DFT results

Cl4Os (space group Cmmm, No. 65) | HSE06+D3 | max. atomic spin moment ms: 1.477 μ_B
Fe3Ir (space group P63/mmc), +3% biaxial strain in the (0001) plane | revTPSS | calculated VBM–CBM gap: 0.00 eV
BrIIn2 (space group C2/m, No. 12) | PET-OMAD-S+D3(BJ) (machine-learned potential) | cell volume per atom: 35.8 A^3/atom
BaNiPb2 (space group Cmcm, No. 63), +0.5% uniaxial strain parallel to [100] | r2SCAN | cell volume per atom: 28.4 A^3/atom
Fe3MnNi12 (space group P4/mmm, No. 123) | MEAM (force field) | G_VRH: 88.09 GPa | Young's modulus E in the Hill approximation: 227.7 GPa | c11: 271.9 GPa | c12: 137.9 GPa | c13: 138.2 GPa | c33: 273.9 GPa
PdPbS (space group Pca21), on the lattice of PdSnS | BEEF-vdW | calculated VBM–CBM gap: 0.00 eV
OTeZr (space group P63mc, No. 186) | LDA | cell volume per atom: 18.7 A^3/atom
Ag3Al4Ba2Li (space group P-4m2, No. 115) | PET-OMat-S (machine-learned potential) | cell volume per atom: 24.2 A^3/atom
Br3Fe2N3P2 (space group P1, No. 1) | TPSSh | max. atomic spin moment ms: 3.418 μ_B
hexagonal La2O2S | r2SCAN | calculated VBM–CBM gap: 3.39 eV
AlGaPd2Sr (space group I-4m2, No. 119) | HSE06 | incompressibility: 72 GPa
Ni4SbSn (space group P4mm, No. 99) | MS-PBEl | density of states N(E) averaged over approximately EF ± 0.2 eV: 0.672 states/eV per atom
Ir4Ni (space group C2/m, No. 12), at a pressure of 8 GPa | PBEsol | density of states N(E) averaged over approximately EF ± 0.4 eV: 1.105 states/eV per atom
AlGeNaSe4 (space group I-4, No. 82), fixed AgAlGeSe4 cell | PET-OMAD-S (machine-learned potential) | c44: 11.45 GPa | isotropic Poisson ratio (VRH): 0.402 | polycrystalline longitudinal elastic wave velocity vl: 3.320 km s⁻¹ | polycrystalline shear wave velocity: 1.346 km s⁻¹ | θD^el: 156.6 K
Nb12O33W (space group C2, No. 5), (100) biaxial strain, ε = -1% | PBEsol | cell volume per atom: 13.7 A^3/atom
C7H8Cl2O4 (space group C2), at 4 GPa | r²SCAN+D3(BJ) | calculated direct band gap: 3.927 eV